Calculated properties

Compound  Space group  Case  Method  Remark  ε(0)
Na$_{2}$ZnSnSe$_{4}$  I$\bar{4}$2m, No. 121  -  DFT-PBEsol  doubtful  8.6
CsRb$_{2}$BiF$_{6}$  R3, No. 146  -  DFT-PBEsol  -  7.0
double perovskite NaLa$_{2}$TaO$_{6}$  -  -  DFT-r2SCAN  -  26.4
Cs$_{3}$KAg$_{2}$P$_{2}$  Pm, No. 6  -  r2SCAN+D3(BJ)-ATM  doubtful  11.6
CdZnSSe  Pmm2, No. 25  -  DFT-PBEsol  doubtful  10.3
BaHSBr  P63mc  -  DFT-PBEsol  -  7.4
NaBeAs  P6$_{3}$/mmc, No. 194  -  DFT-r2SCAN  -  10.9
Na$_{4}$Be$_{4}$AsP$_{3}$  Imm2, No. 44  -  DFT-r2SCAN  -  10.4
monoclinic Cs3KRb2Au3Cl3  Cm  -  DFT-PBEsol  -  6.3
CsYCdCl6  P312  -  DFT-PBEsol  -  6.7
monoclinic Sr6STeSe4  C2/m  -  DFT-PBEsol  -  11.9
CdGa$_{2}$Se$_{2}$Te$_{2}$  C2, No. 5  on the lattice of MgGa2Se2Te2  DFT-PBEsol  doubtful  12.4
Mg2Cd3Se2S3  Cm  -  DFT-PBEsol  -  8.7
zinc-blende magnesium selenide  F$\bar{4}$3m, No. 216  -1.2% biaxial strain in the (111) plane  DFT-PBEsol  -  7.1
CsKGeCl$_{6}$  F$\bar{4}$3m, No. 216  -  DFT-r2SCAN  -  8.0
Ba$_{6}$ZrTe$_{3}$Se$_{5}$  Fmm2, No. 42  -  DFT-PBEsol  -  14.9
Ba$_{2}$CdB$_{2}$O$_{6}$  C2/m, No. 12  +1% uniaxial strain along [010]  DFT-r2SCAN  -  12.2
monoclinic Rb4HFBr2  P2/m  -  DFT-PBEsol  -  7.3
Ga$_{4}$Se$_{2}$TeS$_{3}$  P1, No. 1  -  DFT-PBEsol  doubtful  11.6
NaLuRuH$_{6}$  F$\bar{4}$3m, No. 216  +4.5% shear strain between [110] and [001]  DFT-r2SCAN  -  12.5
Al$_{2}$Se$_{5}$  I4/m, No. 87  -  DFT-r2SCAN  -  23.0
NaLuO2  P63/mmc  +2% uniaxial strain along [1-100], other dimensions held  DFT-PBEsol  -  16.0
Cs$_{3}$Rb$_{5}$S$_{4}$  Pm, No. 6  -  DFT-r2SCAN  -  9.0
AlGaSe5  I-4  at 1 GPa  DFT-PBEsol  -  20.8
Ba$_{2}$CdTeO$_{6}$  R$\bar{3}$, No. 148  +2.4% biaxial strain in the (0001) plane  DFT-PBEsol  -  19.6
Ca$_{2}$PoTe  P4/mmm, No. 123  -  DFT-r2SCAN  -  12.2
CsLiI$_{2}$  P4/nmm, No. 129  +3% uniaxial strain along [001]  DFT-r2SCAN  -  8.3
ScCa$_{2}$BiO$_{6}$  R3, No. 146  +2.25% shear strain between [0001] and [11-20]  DFT-PBEsol  -  17.3
KScIn$_{2}$I$_{5}$Cl  P1, No. 1  -  DFT-PBEsol  -  11.8
Al$_{4}$GaN$_{5}$  Immm, No. 71  -1.2% biaxial strain in the (001) plane  DFT-PBEsol  -  20.8
KIrS2  P63/mmc  -  DFT-PBEsol  -  11.1
K$_{3}$LuBr$_{6}$  R3, No. 146  -  DFT-PBEsol  -  6.0